First-principles data

## B8N3As4Sb in P3m1, no. 156
MACE-MPA-0 (machine-learned potential) results
atomic volume: 12 Å3/atom

## Ti4Mo3 in R-3m, no. 166
AM05 results
DOS near EF (about ±0.2 eV): 1.663 states/eV per atom

## SnSi2 in P6/mmm, no. 191
GFN1-xTB (tight binding) results
remark: doubtful: it relaxed to a cell whose proportions differ from the given one's by over 8%
ΔE relative to C2/m: 288.4 meV per atom

## CdPb3Zn4Se8 in P3m1, no. 156
PBEsol results
remark: doubtful: the gap is so narrow that the bands may be inverted
electron band mass: 0.81 m₀

## CuAg6Sb2 in P-62m
AM05 results
remark: doubtful: it includes the strain energy of another functional's geometry
formation enthalpy: 0.2 eV per atom

## MnPtSn in F-43m, on the lattice of UPtSn
HSE03 results
calculated VBM–CBM gap: 0.0 eV

## ordered Cd0.8Mg0.2Se in I-4, no. 82
LDA results
electron band mass: 0.08 m₀

## SmSF in R-3m, no. 166
SevenNet-0 (machine-learned potential) results
formation enthalpy: -2.9 eV per atom

## Rb2PbTe2 in Ibam, no. 72, biaxially strained by +1.5% in the (001) plane
PBEsol results
electron band mass: 0.96 m₀

## Ti2PtAl3 in P63/mmc, +1% biaxial strain in the (0001) plane
MS-B86bl results
remark: doubtful
strain energy: 2.333 meV per atom
mean in-plane stress σ∥ (positive = tensile): 2.445 GPa

## Ti2Cu2Co2ZnAl in P-4m2, no. 115
MS0 results
remark: doubtful: it includes the strain energy of another functional's geometry
formation enthalpy: -0.3 eV per atom

## Ca2MgAg4In3 in P-4m2
HSEsol results
DOS near EF (about ±0.2 eV): 0.460 states/eV per atom

## Ba2La2CuAgO8 in Amm2, no. 38
r2SCAN results
calculated VBM–CBM gap: 0.0 eV

## LiBi2NbO6 in R3
PBEsol results
lowest Γ-point phonon frequency excluding acoustic modes (imaginary reported as negative): 86.42 cm-1
average ε∞: 6.141
polarization-averaged long-wavelength refractive index: 2.478
birefringence Δn (ne − no): -0.128

## MnFePdNi5 in P4/mmm, no. 123
PBEsol results
atomic volume: 11 Å3/atom

## lutetium lithium fluoride (LiLuF4) in I41/a, no. 88, initial structure: C2/c
PBEsol results
formation enthalpy: -3.7 eV per atom